{"formula": "AlN", "case": "Au incorporated on the Al sublattice, charge 0, spin 1, about C1 symmetry, nucleus: Al with 4 N at 1.87 to 1.90 Å, 3.14 Å from the atom with the most spin", "xc": "r2SCAN on HSE06 geometries", "remark": "the isotropic part lacks core polarization", "isotropic ²⁷Al hyperfine coupling a [MHz]": -6.20, "axial ²⁷Al hyperfine coupling b (A∥ = a + 2b) [MHz]": 0.29}
{"formula": "α-cristobalite SiO2(101) with 4.9 single silanols per nm²", "case": "C atom (in a molecule with no bond to the surface; bonded to 2 H, N and C; one of 2 alike) of intact adsorbed ethylenediamine, coverage 0.61 per nm²", "xc": "HSE06 ΔSCF on r2SCAN+rVV10 geometries", "remark": "its lab check passed, but had no case like this", "core-level C 1s binding energy (from the vacuum level of the adsorbate-free surface, calibrated to one measured line) [eV]": 291.93}
{"formula": "the reaction CH3OH* → CH3* + OH* on Ir(111) precovered with 1.9 (MeCp) per nm²", "case": "1.61 nm² cell", "xc": "rev-vdW-DF2", "remark": "this method missed its lab check on clean surfaces' barriers; it binds differently on the clean surface; the clean surface's cell may differ in width", "energy of the transition state less that on the clean surface, both relative to the gas [eV]": -0.09}
{"formula": "tetragonal P42/nmc HfO2 with Al substituting 3.12% of the cation sites and H substituting 1.56% of the anion sites", "case": "0 GPa, Hf31AlO63H quasirandom supercell, single configuration", "xc": "r2SCAN+rVV10", "remark": "not checked against measurements; the tetragonal cell is distorted, and is tetragonal only on average", "shortest edge of the pseudocubic cell [Å]": 5.041, "middle edge of the pseudocubic cell [Å]": 5.064, "longest edge of the pseudocubic cell [Å]": 5.196}
{"formula": "Ru", "sg": "P63/mmc, #194", "case": "defect pair formed by two off-centre F-on-Ru substitutionals, periodic simulation cell of 96 sites", "xc": "RPBE on rescaled r2SCAN geometries", "remark": "the same calculation in r2SCAN missed its lab check on indium's pairs in Cu and Ag; may include binding to the vacancy beside F; the two sharing one site, which wasn't tried, may be lower", "binding energy (of the most stable configuration found, positive if they attract) [eV]": 1.464}
{"formula": "non-crystalline In–Ga–Zn oxide with [In]:[Ga]:[Zn] = 3:1:2", "case": "In atom (with a share of the trapped electrons; neighbours O at 2.16, 2.23, 2.27, 2.28 and 2.36 Å; nearest metal In at 3.05 Å; 1.74 Å from the defect) at an O vacancy with one H 2.0 Å away (charge -1; as H on metal; the missing O was bonded to 3 In; the metals nearest to the vacant site are In at 1.7 Å, In at 1.7 Å, In at 2.2 Å, Ga at 3.6 Å and Ga at 3.6 Å)", "xc": "r²SCAN", "remark": "such values missed their lab check, which had only other elements; a learned potential made the glass; metals trap two of the electrons, and in HSE06 such forms are almost never as stable as charge +1", "quadrupole coupling C_Q of ¹¹⁵In [MHz]": -149, "field-gradient asymmetry η": 0.62}
{"formula": "amorphous GeSe2", "case": "reaction Se-Se + H2 → Se-H + H-Se of one molecule with one Se-Se bond, at one 2.31 Å bond picked for a low transition state and for a low product, with the attacked Se bonded to 1 Se and 1 Ge, and the leaving Se to 1 Se and 1 Ge at an angle of 100° to the bond, in the product", "xc": "r2SCAN+rVV10", "remark": "a learned potential made the glass", "Bader charge of the attacked Se [e]": -0.23, "Bader charge of the leaving Se [e]": -0.17, "Bader charge of the molecule's attacking H [e]": 0.00, "Bader charge of the transferred H [e]": -0.04}
{"formula": "Al4Sb3As", "sg": "P-43m, #215", "case": "Na incorporated on the Al sublattice, ordered alloy", "xc": "r2SCAN+rVV10 with HSE06 band edges", "remark": "not converged with the cell's size; spin-orbit coupling matters here, and is left out", "transition level above valence band (0/-1) [eV]": 0.37, "transition level below conduction band (0/-1) [eV]": 1.05}
{"formula": "an isolated pair of neutral Os and Ir atoms", "case": "lowest electronic state found, relative to the separate atoms", "xc": "scalar-relativistic Hartree-Fock", "remark": "not checked against measurements", "interaction energy (0.45 Å apart) [eV]": 7688.1, "interaction energy (0.5 Å apart) [eV]": 5384.8, "interaction energy (0.6 Å apart) [eV]": 2730.2, "interaction energy (0.7 Å apart) [eV]": 1497.9, "interaction energy (0.8 Å apart) [eV]": 857.8, "interaction energy (0.9 Å apart) [eV]": 504.5}
{"formula": "bare monoclinic HfO2(-111)", "case": "intact adsorbed benzotriazole, coverage 0.76 per nm²", "xc": "r2SCAN on r2SCAN+rVV10 geometries", "remark": "at best metastable, as a reacted form is lower", "shift of the vacuum level by the adsorbate (relative to the adsorbate-free surface) [eV]": -1.34}
{"formula": "Co", "sg": "P63/mmc, #194", "case": "(2-1-10) face, vicinal, unreconstructed, terrace plane: (10-10), terrace termination: short d_12, edge termination: lowest PBEsol energy, min. CN: 7 (Co)", "xc": "RPBE on rescaled PBEsol geometries", "remark": "not checked against measurements", "surface energy [J/m²]": 2.18, "experiment": "Co (Fm-3m): mean surface energy = 2.282 J/m² (high temperature, near melting point)"}
{"formula": "the gas-phase abstraction TaH3Cp2 + Cl → TaH2Cp2 + HCl", "xc": "ωB97X-D3(BJ)", "reaction entropy at 298 K and 1 bar [J/(mol K)]": 29.4, "zero-point contribution to the reaction enthalpy [kJ/mol]": -8.0}
{"formula": "wurtzite AlN alloyed with Zn and Ge at 4.17% and 4.17% of the cation sites, respectively", "case": "unstressed, one Al44Zn2Ge2N48 SQS, uniform polarity inversion across the flat-layer hexagonal state", "xc": "r2SCAN+rVV10", "remark": "this method missed its lab check; real films switch at far lower fields", "intrinsic coercive field from the path's steepest slope (forward) [MV/cm]": 33.5, "intrinsic coercive field from the path's steepest slope (backward) [MV/cm]": 33.8}
{"formula": "initially bare GaN(10-10), after replacing 4.1 N per nm² by 3 F each", "case": "0.99 nm^2 surface supercell", "xc": "RPBE//r2SCAN+rVV10", "shift of the vacuum level from the unmodified surface (against the potential deep in the slab) [eV]": 2.46}
{"formula": "dissociation of adsorbed SiH3Cl into adsorbed SiH2Cl and H on the Si-terminated C54-TiSi2(111) surface precovered with 3.7 N(CH3)2/nm²", "case": "cell cross-section 1.36 nm^2", "xc": "optB88-vdW//rev-vdW-DF2", "remark": "not checked against measurements; an adsorbed state may be short-lived; it may split as it lands; the layer rearranges into a higher form than its reference, and a lower one may exist", "reaction energy (each species adsorbed separately) [eV]": -0.20}
{"formula": "gas-phase reaction HfCpCl3 + SiH3NHSiH3 → Hf(N(SiH3)2)Cl3 + CpH", "case": "second reactant: a molecular model of an imide bridge; surface modeled: silicon nitride", "xc": "transition-state theory with Eckart tunneling on r2SCAN-D4//ωB97X-D3(BJ)", "remark": "not checked against measurements; another of the model's groups binds in the highest saddle, which may lie too low", "log10 of the rate constant in cm³ molecule⁻¹ s⁻¹ (200 °C, high-pressure limit)": -27.7}